Computed values

- NaW5ReAsTe7 (space group P1), (001) surface: DFT-r2SCAN (remark: on the Na side of (001), next to Re) energy barrier for dissociating gaseous CH4 on the surface (r²SCAN) 0.79 eV, DFT-r2SCAN reaction barrier for CH4 dissociation from the adsorbed molecular precursor 0.94 eV, energy of the CH4 dissociation transition state with the r2SCAN functional 0.79 eV
- K2MoO3(SO4) (space group Cc): DFT-r2SCAN ΔHf -2.02 eV per atom
- ScAl (space group P4): DFT-r2SCAN theoretical density 3.09 g/cc, E_compound − E_competing phases 43 meV/atom, atomization energy per atom 4.24 eV per atom, density of states at the Fermi level 0.50 per eV per atom
- Ba5Bi3 (space group P6_3/mcm): r2SCAN+rVV10 mean atomic volume 44.1 Å3/atom
- Sr7ZnMn16F48 (space group P31m): DFT-r2SCAN (remark: the magnetic order is undecided) magnetic moment 0.56 μB per atom
- Mg4Co7Ge (space group P-3m1): DFT-r2SCAN (remark: the magnetic order is undecided) site magnetic moment (max.) 2.01 μ_B, magnetization 0.00 T, unsigned degree of spin polarisation at EF 0.00 %, min(E_non-FM) − EFM -3.9 meV per magnetic atom
- LaLu3Cr6O24 (space group P-1): DFT-r2SCAN mean atomic volume 18.4 Å3/atom
- PaS2I (space group Cmcm): r2SCAN+rVV10 B0 37 GPa
- K2Cr2AsS3 (space group R-3m): DFT-r2SCAN theoretical density 3.48 g/cc, E_compound − E_competing phases 115 meV/atom, atomization energy per atom 3.51 eV per atom, density of states at the Fermi level 0.20 per eV per atom
- La3CuO3Se2 (space group P4/nmm): DFT-r2SCAN theoretical density 6.47 g/cc, E_compound − E_competing phases 2 meV/atom, atomization energy per atom 6.12 eV per atom
- Cs2Ni5Mn2Al2O14 (space group P-1): r2SCAN+U+rVV10 (remark: the magnetic order is undecided) magnetic moment 0.08 μB per atom
- antiperovskite Ca3PN (space group Pnma): DFT-HSE06 calculated band gap 2.10 eV